Benchmark for U3Cu3Sn4 (I-43d)

Band gap: calculated: r²SCAN 0.00 eV | experiment: 0 eV (Y3Au3Sb4 type, a metal, no gap)